Calculated properties

compound  symmetry  method  distance to the next valence band [eV]
GePb4S5  I4  r2SCAN+rVV10  0.58
Br8Mg3Rb2  C2/m  r2SCAN+rVV10  0.00
MgSe4Sn2  C2/m  r2SCAN+rVV10  0.58
alpha-CsSO2F  Pnma  DFT-r2SCAN  0.00
C15H13NO7S  P-1  r2SCAN+rVV10  0.07
Sr2Sc2O5  C2/m  DFT-r2SCAN  0.22
Ca2Cs2F7Rb  I4/mmm  DFT-r2SCAN  0.00
Cu3Er2RbSe5  Cmcm  DFT-r2SCAN  0.05
Rb3KBi2O5  Cm  DFT-r2SCAN  0.12
La2GeTaN5  Cmc21  DFT-r2SCAN  0.00
C2H3KN8O2  P-1  r2SCAN+rVV10  0.07
C22H20N4O6  P-1  r2SCAN+rVV10  0.02